Within r²SCAN, LaZn2Al [Amm2] is found to have a colour parameter L* of 84, an a* of 0.00, a CIELAB b* of 0.00 and a metric chroma C*ab of 0.00.
Hf2CS MAX phase was studied in r²SCAN, where its colour parameter L* equals 74, its a* equals 4, its CIELAB b* equals 6 and its metric chroma C*ab equals 7.
Mg5In4Ga [P4/mmm] was studied in r²SCAN, where its colour parameter L* equals 92, its a* equals -3, its CIELAB b* equals 0.00 and its metric chroma C*ab equals 3.
MgHf5 [P-62m] was studied in r²SCAN, where its colour parameter L* equals 79, its a* equals 0.00, its CIELAB b* equals 3 and its metric chroma C*ab equals 3.
Within r²SCAN, ThNi2Ge2 [I4/mmm] is found to have a colour parameter L* of 73, an a* of -2, a CIELAB b* of 6 and a metric chroma C*ab of 6.
Within r2SCAN+rVV10, MgBi2 [C2/m] is found to have a colour parameter L* of 82, an a* of 0.00, a CIELAB b* of 2 and a metric chroma C*ab of 2.
Within r²SCAN, Cu6AlSn [Pmm2] is found to have a colour parameter L* of 71, an a* of 24, a CIELAB b* of -11 and a metric chroma C*ab of 27.
SrCu2Ga2Al [Cmcm] was studied in r²SCAN, where its colour parameter L* equals 82, its a* equals 0.00, its CIELAB b* equals -2 and its metric chroma C*ab equals 2.
Within r²SCAN, SrPd4Ga2Al [R-3m] is found to have a colour parameter L* of 84, an a* of 2, a CIELAB b* of 15 and a metric chroma C*ab of 15.
TaRuB [Pmma] was studied in r²SCAN, where its colour parameter L* equals 79, its a* equals 0.00, its CIELAB b* equals 0.00 and its metric chroma C*ab equals 0.00.
Within r²SCAN, BaRuN3 [Cmcm] is found to have a colour parameter L* of 77, an a* of 1, a CIELAB b* of 7 and a metric chroma C*ab of 7.
Ca2MgZn3 [R-3m] was studied in r²SCAN, where its colour parameter L* equals 91, its a* equals 0.00, its CIELAB b* equals 5 and its metric chroma C*ab equals 5.
Mg2RhZn3 [R-3m] was studied in r²SCAN, where its colour parameter L* equals 78, its a* equals 1, its CIELAB b* equals 1 and its metric chroma C*ab equals 2.
Mg3In7 [C2/m] was studied in r²SCAN, where its colour parameter L* equals 96, its a* equals 0.00, its CIELAB b* equals 0.00 and its metric chroma C*ab equals 0.00.
Hf2V3Ru [P6_3/mmc] was studied in r²SCAN, where its colour parameter L* equals 81, its a* equals 2, its CIELAB b* equals 3 and its metric chroma C*ab equals 3.
Within r²SCAN, Ho6Mn23 [Fm-3m] is found to have a colour parameter L* of 78, an a* of 0.00, a CIELAB b* of 7 and a metric chroma C*ab of 7.
Within r²SCAN, ScAg2Ga [F-43m] is found to have a colour parameter L* of 74, an a* of -3, a CIELAB b* of 10 and a metric chroma C*ab of 11.
Ta3Mn2Rh [P4/mmm] was studied in r²SCAN, where its colour parameter L* equals 79, its a* equals 0.00, its CIELAB b* equals 0.00 and its metric chroma C*ab equals 0.00.
Ba4GaNb3O12 [Im-3m] was studied in r²SCAN, where its colour parameter L* equals 37, its a* equals -4, its CIELAB b* equals -10 and its metric chroma C*ab equals 11.
Within r²SCAN, Sc6RuIr5 [Cmmm] is found to have a colour parameter L* of 77, an a* of 4, a CIELAB b* of 21 and a metric chroma C*ab of 22.
Within r2SCAN+rVV10, Ag2BiGeTe4 [I-42m] is found to have a colour parameter L* of 64, an a* of 4, a CIELAB b* of -4 and a metric chroma C*ab of 6.
Within r²SCAN, Y3IrO [Cmcm] is found to have a colour parameter L* of 71, an a* of -2, a CIELAB b* of 8 and a metric chroma C*ab of 8.
Ba2Ir2Ga [C2/c] was studied in r²SCAN, where its colour parameter L* equals 75, its a* equals -1, its CIELAB b* equals 2 and its metric chroma C*ab equals 2.
Within r²SCAN, Ca4Au3Ga [Pmm2] is found to have a colour parameter L* of 78, an a* of 5, a CIELAB b* of 14 and a metric chroma C*ab of 15.
Within r²SCAN, Ni4Pd5Cu [P4/mmm] is found to have a colour parameter L* of 86, an a* of 1, a CIELAB b* of 5 and a metric chroma C*ab of 5.
Ba2Au6GaSi2 [R-3m] was studied in r²SCAN, where its colour parameter L* equals 78, its a* equals -2, its CIELAB b* equals 8 and its metric chroma C*ab equals 9.
Within r²SCAN, YTi2Rh4Al [R-3m] is found to have a colour parameter L* of 76, an a* of -2, a CIELAB b* of 6 and a metric chroma C*ab of 6.
Within r²SCAN, Sc2Cu5Zn12 [R-3m] is found to have a colour parameter L* of 79, an a* of 3, a CIELAB b* of 15 and a metric chroma C*ab of 15.
BaAg2SnAs [I4mm] was studied in r2SCAN+rVV10, where its colour parameter L* equals 71, its a* equals -1, its CIELAB b* equals -1 and its metric chroma C*ab equals 1.
Within r²SCAN, ScPd8Bi2 [C2/m] is found to have a colour parameter L* of 80, an a* of 2, a CIELAB b* of 2 and a metric chroma C*ab of 2.
HgBi2 [C2/c] was studied in r2SCAN+rVV10, where its colour parameter L* equals 94, its a* equals -1, its CIELAB b* equals 5 and its metric chroma C*ab equals 6.
La2Pd4Sn3Bi [P-4m2] was studied in r²SCAN, where its colour parameter L* equals 76, its a* equals 1, its CIELAB b* equals 15 and its metric chroma C*ab equals 15.